Calculated properties

Q: What does DFT (PBEsol) give for Cl at the Σ13 (431)[-111] STGB in fcc Cu (1 solute atom per 0.98 nm²) (remark: only its sign in r2SCAN was checked against measurements)?
A: The solute-induced change in the work of separation per solute atom in the Rice-Wang model, lowest-energy site on either fracture surface (negative = embrittling) is -2.73 eV.

Q: What does DFT (PBEsol) give for bcc Mo Σ5 (210)[001] symmetrical tilt grain boundary with Ru impurity (1 solute atom per 0.89 nm²) (remark: only its sign in r2SCAN was checked against measurements; the fracture surfaces are metastable)?
A: The solute-induced change in the work of separation per solute atom in the Rice-Wang model, lowest-energy site on either fracture surface (negative = embrittling) is -0.02 eV.